With DFT (PBEsol), we obtain for an isolated Mn adatom on Cu(100) under 1.5% biaxial compressive strain (remark: the same calculation in r2SCAN+rVV10 missed its lab check on metal adatoms) an energy change on adsorbing an isolated atom on the surface (negative if bound) of -3.049 eV.

With DFT (PBEsol), we obtain for a single Os adatom on Ta(110) (remark: the same calculation in r2SCAN+rVV10 missed its lab check on metal adatoms) an energy change on adsorbing an isolated atom on the surface (negative if bound) of -8.975 eV.

With r²SCAN+rVV10, we obtain for a single aluminum adatom on aluminum (111) with manganese on a quarter of the top-layer lattice sites (remark: this method missed its lab check on metal adatoms; the adatom is metastable, as it's lower once it enters or rearranges the surface; the adatom is partly embedded, or the surface buckles under it; the added element's arrangement is assumed) an energy change on adsorbing an isolated atom on the surface (negative if bound) of -2.680 eV.

With RPBE, we obtain for an isolated Ti adatom on Ir(111) under 1.5% biaxial compressive strain (remark: the same calculation in r2SCAN+rVV10 missed its lab check on metal adatoms) an energy change on adsorbing an isolated atom on the surface (negative if bound) of -5.972 eV.